Simulation summary

HSE06 on r2SCAN geometries run on melt-quenched amorphous InGaZnO4 (quench rate 3 K/ps), O atom (neighbours Ga at 1.82 Å (which has 4 O), Zn at 1.92 Å (4 O), In at 2.10 Å (4 O); 2.59 Å from the defect) at an O vacancy holding one H (charge -1; as H on metal; the missing O was bonded to 2 In, 1 Ga and 1 Zn; nearest metals In at 1.3 Å, In at 2.1 Å, Ga at 2.3 Å, Zn at 2.7 Å and Ga at 3.4 Å) (remark: such values missed their lab check; a learned potential made the glass; metals trap two of the electrons, and in HSE06 such forms are almost never as stable as charge +1) finished: ¹⁷O C_Q = 4.96 MHz, quadrupolar asymmetry parameter η_Q = 0.47